{"formula": "AsIn₃PSb", "sg": "No. 6", "case": "neutral antisite P on the In sublattice (P_In) (site 1 of 6), 24 atoms per supercell, pure elements as reference", "xc": "PET-OMAD-S (machine-learned potential)", "defect formation energy [eV]": 1.49}
{"formula": "In3GaTe4", "sg": "I422", "xc": "DFT (LDA)", "remark": "doubtful: the cell and its end members may not have kept one structure", "energy of mixing from InTe and GaTe in the I4/mcm structure [meV/atom]": 28.02}
{"formula": "Hf₃O₈Ti", "sg": "No. 121", "case": "neutral O vacancy defect (Vac_O) (3-fold site), 24 atoms per supercell, pure elements as reference", "xc": "DFT-PBEsol", "defect formation energy [eV]": 6.07}
{"formula": "B₂Ba₂CaO₆", "sg": "No. 12", "xc": "SevenNet-l3i5 (machine-learned potential)", "energy of formation [eV per atom]": -2.86}
{"formula": "GeO₈SiSn₂", "sg": "No. 47", "xc": "DFT (LDA)", "remark": "doubtful: it includes the strain energy of another functional's geometry", "energy of formation [eV per atom]": -2.14}
{"formula": "rhombohedral BaTiO3", "sg": "R3m", "case": "V substituting for Ti, under +1% of biaxial strain in the (0001) plane, 1 in 7", "xc": "DFT-PBEsol", "substitution energy [eV]": 2.52}
{"formula": "Al2O3", "sg": "R-3", "case": "Ge substituting for Al (site 2 of 3), 6.25% Ge", "measured": "undoped Al2O3 (sapphire, R-3c): band gap 9.25 eV", "xc": "WC", "theoretical widest gap near the Fermi level [eV]": 3.039, "theoretical gap between filled and empty levels [eV]": 0.164}
{"formula": "HfZrC2", "sg": "P4/mmm", "xc": "DFT-PBE", "density of states within about 0.4 eV of the Fermi level [states/eV per atom]": 0.153}